Calculations on ZrTiPd (I4mm) with MACE-MPA-0 (machine-learned potential) yield a B0 of 122 GPa.

Calculations on Ba3WO6 (R-3) with PBEsol yield a B0 of 89 GPa.